First-principles data

When one triplet O2 molecule in Ga₂O₃ glass (at one cell's bottleneck, in a ring of 5 Ga and 5 O atoms, centred 1.44 Å from the nearest atom of the undisturbed glass, closest contact O to Ga 2.17 Å, at the transition state) is calculated with r2SCAN+rVV10 (remark: a learned potential made the glass; bonds of the glass change; the search can miss sites where the gas takes an electron or reacts; the gas is partly an ion, which semilocal DFT favours), the harmonic wavenumber of the guest with the glass held still (highest mode) is 1300 cm-1, the harmonic wavenumber of the guest with the glass held still (2nd highest mode) is 340 cm-1, the harmonic wavenumber of the guest with the glass held still (3rd highest mode) is 320 cm-1, the harmonic wavenumber of the guest with the glass held still (4th highest mode) is 290 cm-1 and the harmonic wavenumber of the guest with the glass held still (5th highest mode) is 260 cm-1.